First-principles data

crystal	space group	case	functional	remark	surface energy [J/m2]	measured
(110) TiPdNiSn surface	No. 216	4.4 Å film	DFT (PBEsol)	-	1.43	-
(001) Pt surface	-	9.8 Å film	TM	-	2.47	Pt (Fm-3m): mean surface energy 2.28 J/m² (at the melting point)
(001) Ta2TiO6 surface	No. 136	13.3 Å film	DFT (r2SCAN)	-	1.61	-
(110) Ni5CuAl4 surface	No. 123	4.1 Å film	DFT (r2SCAN)	-	1.81	-
(10-10) Sr2Zn6Ga3 surface	No. 189	6.7 Å film	DFT (r2SCAN)	-	0.80	-
(101) PtCu4 surface	No. 139	10.8 Å film	DFT (PBEsol)	doubtful: the cells may differ in a second way, such as a distortion that only some of them made, so their differences needn't come from the stated change	1.96	-
(100) TiPd3 surface	No. 139	7.7 Å film	HSEsol	doubtful: it includes the strain energy of another functional's geometry	2.11	-
TiVGe	I4/mmm	(001) surface, 20.8 Å film	hybrid DFT (HSE06)	doubtful: it includes the strain energy of another functional's geometry	1.79	-
(001) Cs2PdH2 surface	No. 58	13.6 Å film	PET-OMat-S+D3(BJ) (machine-learned potential)	-	0.25	-
KIBr2	R-3m	(11-20) surface, 7.9 Å film	PBEsol+D3(BJ)	doubtful: it includes the strain energy of another functional's geometry	0.15	-
(100) HfTi2O surface	No. 65	6.9 Å film	SevenNet-l3i5 (machine-learned potential)	-	0.94	-
(101) Y5PdIn4 surface	No. 123	13.8 Å film	PET-OMAD-S (machine-learned potential)	-	1.16	-
(10-10) La2Cu6P3 surface	No. 189	6.2 Å film	BEEF-vdW	doubtful: it includes the strain energy of another functional's geometry	1.04	-
(001) Sc5CN4 surface	No. 87	9.0 Å film	optB88-vdW	doubtful: it includes the strain energy of another functional's geometry	1.53	-
(110) Pb6S5 surface	No. 12	17.6 Å film	hybrid DFT (HSE06)	doubtful: it includes the strain energy of another functional's geometry	0.26	-
(010) Zr2S3 surface	No. 12	10.7 Å film	DFT (PBEsol)	-	0.78	-
(101) VW2Cr3 surface	No. 123	11.2 Å film	OFR2	doubtful: it includes the strain energy of another functional's geometry	3.81	-
(100) Fe2ZnAl surface	No. 119	3.6 Å film	DFT (r2SCAN)	-	1.88	-
CoNi2Zn	I4/mmm	(100) surface, 3.5 Å film	DFT (PBEsol)	-	2.19	-
Ru5Pt	P-6m2	(11-20) surface, 8.1 Å film	DFT (LDA)	doubtful: it includes the strain energy of another functional's geometry	3.86	-
(0001) Ta3Se4 surface	No. 176	8.5 Å film	BLYP	doubtful: it includes the strain energy of another functional's geometry	0.83	-
TiIr2In	P4/mmm	(110) surface, 6.3 Å film	DFT (r2SCAN)	-	1.98	-
(11-20) Cs5CuSb2 surface	No. 166	15.9 Å film	DFT (r2SCAN)	-	0.26	-
(110) RbNa4I5 surface	No. 12	8.8 Å film	N12	doubtful: it includes the strain energy of another functional's geometry	0.14	-
CdSnBi2	I-42d	(110) surface, 9.5 Å film	hybrid DFT (HSE06)	doubtful: it includes the strain energy of another functional's geometry	0.32	-
(101) Ti6CBi2 surface	No. 139	4.8 Å film	hybrid DFT (HSE06)	doubtful: it includes the strain energy of another functional's geometry	1.16	-
(110) TaAu5 surface	No. 123	8.2 Å film	hybrid DFT (HSE06)	doubtful: it includes the strain energy of another functional's geometry	1.35	-
(100) WPt3 surface	No. 59	6.8 Å film	DFT (PBEsol)	-	2.21	-
(100) LaAgOSe surface	No. 129	4.1 Å film	DFT (r2SCAN)	-	0.75	-
(100) Cd5Se4Te surface	No. 82	14.6 Å film	DFT (r2SCAN)	-	0.63	-
(100) Mn2Ga5 surface	No. 127	4.3 Å film	DFT (PBEsol)	-	1.42	-
(100) HfTiB4 surface	No. 119	4.8 Å film	DFT (PBEsol)	-	4.05	-